Computed values

| Formula | Space group | System | Method | Remark | Result |
|---|---|---|---|---|---|
| NiRhP | P4/nmm | r2SCAN structure | r²SCAN | - | a-axis ρ₀λ figure of merit in the constant-mean-free-path approximation 29.7 ×10⁻¹⁶ Ω m²; (ρ₀λ)_c, constant mean free path 35.0 ×10⁻¹⁶ Ω m²; ρ×λ figure of merit (constant mean free path, from the isotropic average of the conductivity tensor) 31.3 ×10⁻¹⁶ Ω m² |
| (Zn, Zr)-codoped w-GaN with Zn on 16.7% and Zr on 16.7% of cation sites | - | (0001) layer biaxially strained by 0%, one Ga32Zn8Zr8N48 quasirandom cell, no configurational averaging | r2SCAN+rVV10 | not checked against measurements | open-circuit longitudinal sound velocity along the c axis 7.00 km s⁻¹ |
| perovskite SrTiO3 with 1 La for Sr and 1 Al for Ti in 4 formula units | - | lowest arrangement found, (001) film at -2% biaxial strain, space group P2 | GGA-PBEsol | not checked against measurements; for one orientation of the dopants | lowest zone-center optical phonon frequency of the 20-atom cell without LO-TO splitting 71 1/cm; highest optical phonon frequency at q = 0 (20-atom cell, no non-analytical correction) 824 1/cm |
| zinc-blende Si0.5Ge0.5 | - | H–P defect pair (H_i–P_Si), an ordered alloy, charge +1, spin 1/2, about C3v symmetry, nucleus: Si with 4 Ge at 2.36 to 2.40 Å, 2.36 Å from the atom with the most spin, mean of 3 alike | r2SCAN on HSE06 geometries | this charge is never the stable one; the isotropic part lacks core polarization | ²⁹Si isotropic hyperfine coupling constant 8.15 MHz; silicon-29 dipolar hyperfine coupling constant (A∥ − A_iso)/2 -1.11 MHz |
| Co(0001) with an adatom | - | reaction Co* + H(Me2amd)(g) → Co(Me2amd)* + 0.5 H2(g) (Me2amd = N,N'-dimethylacetamidinate) at the added Co atom (originally bonded to 3 Co), 1.31 nm² cell | RPBE//r2SCAN+rVV10 | not checked against measurements; a state may be metastable | ligand-uptake reaction energy -0.08 eV |
| Al_2 on clean TiN(100) | - | lowest-energy 2D structure, lying flat | r2SCAN+rVV10 | - | smallest Al-Al separation within the cluster 2.77 Å; min. distance to a surface nitrogen atom 1.94 Å; Bader charge transfer from the cluster to the support (positive when the cluster loses electrons) 0.66 e; cluster-projected net spin moment, Hirshfeld scheme 0.0 Bohr magnetons; adhesion energy relative to the free cluster frozen in its supported geometry (positive = bound) 4.87 eV |
| MoH2(EtCp)2 adsorbed on Mo(110) | - | - | rev-vdW-DF2 | this method missed its lab check on binding energies | harmonic Gibbs free energy of adsorption at 10 Pa and 200 °C -3.52 eV; harmonic Gibbs free energy of adsorption at 10 Pa and 300 °C -3.23 eV; harmonic Gibbs free energy of adsorption at 10 Pa and 400 °C -2.94 eV |
| Rh–Pd pair (neutral atoms, isolated) | - | lowest-energy state found, separate α and β spatial orbitals | scalar-relativistic MP2 | less sure, as one determinant describes the pair poorly; unlike r2SCAN's | 2M_S at R = 0.5 Å 3 |
| clean W(110) | - | 2,2,6,6-tetramethyl-3,5-heptanedione (enol) adsorbed, lateral cell area: 1.48 nm² | transition-state theory on optB88-vdW//r2SCAN+rVV10 | not checked against measurements | Arrhenius Ea for molecular desorption at 250 °C 2.71 eV; decadic logarithm of the molecular desorption rate constant in s⁻¹ at 150 °C -11.6; decadic logarithm of the molecular desorption rate constant in s⁻¹ at 250 °C -5.4; decadic logarithm of the molecular desorption rate constant in s⁻¹ at 350 °C -1.3; decadic logarithm of the molecular desorption rate constant in s⁻¹ at 450 °C 1.7 |
| InGaZnO4 (IGZO) | P2/m | P substituting for O, Ga and Zn ordered in rows, charge 0, spin 1/2, on the O site with 2 Ga and 2 Zn at a mean 2.03 Å, about Cs symmetry, nucleus: Ga with 3 O at 1.84 to 1.90 Å and 1 P at 2.21 Å, 2.21 Å from the atom with the most spin, mean of 2 alike | r2SCAN on HSE06 geometries | this charge is never the stable one; the isotropic part lacks core polarization; in a test radical the isotropic part was over 25% off the all-electron value | isotropic hyperfine parameter a(⁶⁹Ga) -70.6 MHz; axial hyperfine coupling constant b of ⁶⁹Ga (with A∥ = a + 2b) -2.03 MHz |
| Cl-covered Ag(111) at a coverage of 6.9 Cl atoms/nm², starting from the clean surface | - | reaction HCl(g) → Cl(surface) + 1/2 H2(g), lateral cell area of 0.86 nm² | r2SCAN+rVV10 | this method missed its lab check | integral reaction energy at this coverage, averaged from zero coverage -0.87 eV |
| amorphous mixed oxide of indium, gallium and zinc in the atomic proportions 4:1:1 | - | O atom (bonded to 3 In and 1 Zn; 3.18 Å from the defect) at an O vacancy holding one H (charge +1; as H on metal; the missing O was bonded to 4 In; nearest metals In at 2.0 Å, In at 2.3 Å, In at 2.6 Å, In at 2.6 Å and In at 3.5 Å) | r²SCAN | such values missed their lab check; a learned potential made the glass | ¹⁷O quadrupole coupling constant (C_Q) 1.70 MHz; asymmetry parameter η of the electric field gradient tensor 0.45 |
| O vacancy with added S near the amorphous SiO2/amorphous InGaZnO4 interface | - | in the amorphous InGaZnO4, 1.3 Å away from interface 1 | TASK | one site in one model; shallow levels aren't counted; includes a wider rearrangement of the stack | stable defect charge at EF − EV = 0, with EV that of a-InGaZnO4 4 e; stable charge state at the CBM of amorphous InGaZnO4 0.00 e |
| HF-induced splitting of the Si–N bond in a water-solvated silicon nitride cluster (Si(NH2)2(OH)-NHSiH3) | - | microsolvated by 3 extra waters, 1 mol/L etchant, associative route, not the most favorable path found | LC-ωPBE-D3(BJ)/SMD//B3LYP-D4 | this method missed its lab check; ωB97M-V's Si-N barriers are far below those from measured etch rates | Gibbs energy of activation at 25 °C taken as the largest increase from the reactants or any preceding minimum 52.9 kJ/mol |
| WCl3 (tungsten(III) chloride) | R-3 | - | optB88-vdW//rev-vdW-DF2 | not checked against measurements; has imaginary modes; open d shells are described poorly without a U | enthalpy of formation at 298 K from solid W and Cl2 gas at 1 bar (harmonic approximation) -1.006 eV atom⁻¹ |
| NH2NH(ads) → NHNH(ads) + H(ads) on the Ru(10-11) surface | - | - | rev-vdW-DF2 | - | r(N···H) of the scissile bond in the transition structure 1.37 Å; magnitude of the imaginary frequency at the transition state in the rigid-slab approximation 1138 1/cm; net atomic Bader charges summed over the adsorbate in the transition state -0.46 e; zero-point vibrational energy correction to the forward reaction barrier -0.19 eV |